CdZnTeSe (R3m, no. 160), temperature: 300; Boltzmann equation in PET-MAD, on a structure that the potential relaxed and DFT didn't; MLIP-BTE ⟨κ_lat⟩ at 300 K 7.65 W/m·K; largest principal value of the lattice thermal conductivity tensor at 300 K (machine learning interatomic potential, phonon BTE) 8.06 W/m·K; lowest directional lattice thermal conductivity at 300 K from the Boltzmann transport equation with a machine-learning interatomic potential 6.83 W/m·K; MLIP-based Boltzmann-transport lattice thermal conductivity anisotropy (highest/lowest direction) at 300 K 1.18; average lattice thermal conductivity without isotope scattering at 300 K from the Boltzmann transport equation with a machine-learned interatomic potential 7.85 W/m·K; average phonon linewidth as a percentage of frequency at 300 K from a BTE calculation with a machine learning potential (MLP) 1.63 %